Task: estimate the PBEsol ΔSCF on r2SCAN+rVV10 geometries result for a surface O atom (bonded to H and Si, and to Al of the adsorbate; donating an H bond to O; 0.1 Å below the adsorbate-free surface's top heavy atom) beside intact adsorbed AlCl3 on α-cristobalite SiO2(101) with 4.9 Q³ silanols/nm² (surface coverage 0.61 nm⁻²) (remark: its lab check passed, but had no case like this).
Answer: core-level O 1s binding energy (from the vacuum level of the adsorbate-free surface, calibrated to one measured line) 539.88 eV and core-level O 1s binding-energy shift (relative to the substrate's own line) 1.94 eV